Task: estimate the vdW-DF2 result for BeFe2Si in P4/mmm.
Answer: ΔH_f -0.13 eV per atom

Q: What does PET-OMAD-S+D3(BJ) (machine-learned potential) give for In4PAs3 in Amm2?
A: The ΔH_f is -0.13 eV per atom.

Task: estimate the r²SCAN result for Ge2Si7C in R3m.
Answer: ΔH_f 0.20 eV per atom

Task: estimate the GGA-PBEsol result for Mn7Ge in Fm-3m (remark: doubtful).
Answer: ΔH_f -0.01 eV per atom

Q: What does HSE give for Lu3ZrRu4 in C2/m (remark: doubtful: it includes the strain energy of another functional's geometry)?
A: The ΔH_f is -0.65 eV per atom.

Task: estimate the RPA@r2SCAN result for Zr2V2B3 in C2/m.
Answer: ΔH_f -0.34 eV per atom

Q: What does HSE give for La3YIn4 in P4/mmm (remark: doubtful: it includes the strain energy of another functional's geometry)?
A: The ΔH_f is -0.64 eV per atom.

Task: estimate the PET-OMat-S (machine-learned potential) result for LaY5Sb6 in C2/m.
Answer: ΔH_f -1.18 eV per atom

Task: estimate the r²SCAN result for NaHoO2 in R-3m.
Answer: ΔH_f -3.14 eV per atom

Task: estimate the DFT-LDA result for V2Mn3CoGe2 in R3m (remark: doubtful: it includes the strain energy of another functional's geometry).
Answer: ΔH_f -0.34 eV per atom

Task: estimate the GGA-PBEsol result for Al6N5Sb in R3.
Answer: ΔH_f -0.90 eV per atom

Q: What does BEEF-vdW give for Al5C3N in P6_3mc?
A: The ΔH_f is -0.40 eV per atom.

Q: What does r²SCAN give for CaZnAs in C2/m?
A: The ΔH_f is -0.90 eV per atom.

Q: What does LAK give for Ga2Al2P3Sb in Cm (remark: doubtful: it includes the strain energy of another functional's geometry)?
A: The ΔH_f is -0.51 eV per atom.

Task: estimate the PBEsol+D3(BJ) result for Rb2KI3Br6 in C2/m.
Answer: ΔH_f -1.46 eV per atom

Task: estimate the rev-vdW-DF2 result for TiPtSi in P-62m (remark: doubtful: it includes the strain energy of another functional's geometry).
Answer: ΔH_f -0.96 eV per atom